Calculated properties

Within CCSD(T)//ωB97X-D3(BJ), the loss of CO from FeH(CO) to give FeH in the gas phase (remark: not checked against measurements; spin-contaminated) is found to have a D_0 of 1.53 eV.

the gas-phase dissociative electron attachment e⁻ + SiMe3(tBu) → SiMe2(tBu)⁻ + CH3 was studied in B2GP-PLYP-D3(BJ)//ωB97X-D3(BJ) (remark: not checked against measurements), where its thermochemical threshold at 0 K equals 2.94 eV.

Within HSE06 ΔSCF on r²SCAN+rVV10 geometries, a C atom (bonded to 3 H and O) of intact adsorbed MeOH on bare InP(110) (coverage 0.68 per nm²) (remark: not checked against measurements) is found to have a C 1s binding energy shift relative to C bonded to 3 H and O in gas-phase methanol of -0.82 eV.

a threefold-coordinated Si with two C and one N neighbours and an unpaired dangling bond, near the nitrided SiO₂/4H-SiC(112̄0) interface (0.6 Å into the 4H-SiC from interface 2, total charge 0, reaction: Si-H + H′2 → Si-H′ + HH′) was studied in RPBE (remark: one path at one site in one model; the same calculation in HSE06 missed its lab check), where its forward barrier height equals 1.94 eV, its reverse reaction barrier equals 2.60 eV and its energy of the final state relative to the initial state equals -0.66 eV.